compound, symmetry, theory, result
L12 PtNi₃, -, PBEsol, volume 12 Å³/atom
Al₂PAs, No. 160, RPBE, computed band gap 1.4 eV